Q: What does GGA-PBEsol give for HfN2OZr in I4mm, No. 107 (remark: doubtful: it relaxed to a cell whose proportions differ from the given one's by over 8%)?
A: The mixing enthalpy with respect to I4/mmm Hf2N2O and I4/mmm Zr2N2O is 0.614 meV atom⁻¹.